First-principles data

When O-form phosphoric anhydride is calculated with r²SCAN, the mean longitudinal optical phonon energy ħω_LO is 96 meV.